ZrGe in Cmcm, on the lattice of ZrSi by r2SCAN => ⟨d_NN⟩ 2.616 Å, mean distance d_avg of the 9 nearest atoms from the Ge site 2.733 Å
BaMgLa2O5 in Immm by vdW-DF-cx => hole conductivity effective mass (directional harmonic mean) 1.998 m_e
Cd1 Cu2 S1 Si1 Te3 in Cm by r2SCAN => formation energy per atom -0.3 eV/atom
F6 Sr1 Zn2 in P-31m, +1% uniaxial deformation along [1-100] by r2SCAN => calculated smallest direct gap 5.553 eV
BaLaTe2 in R-3m, +2% biaxial strain in the (0001) plane, other dimensions held by r2SCAN => ⟨d_NN⟩ 3.371 Å, minimum distance from La to its nearest neighbors 3.322 Å, longest La bond length in the first coordination shell 3.322 Å
magnesium orthovanadate in Cmce, uniaxial [001] strain of +3.6%, laterally clamped by mBEEF => calculated band-gap energy 3.6 eV; vs measured: unstrained Mg3V2O8 (Cmce): optical gap 3.85 eV (fundamental absorption boundary, optical absorption)
Al1 O6 Sc2 Y1 in R-3 by DD-r2SCANH => calculated band-gap energy 7.1 eV
Al2 B6 Mg1 in P6/mmm by TM => volume per atom 9 Å3/atom